First-principles data

InGaAlP3 (Imm2), +1% biaxial strain in the (001) plane / PBE0@PBE / computed smallest direct gap 2.713 eV
Pb2BiTaO6 (Pmm2) / PBE (remark: doubtful) / harmonic mean of the directional hole effective masses 1.300 mₑ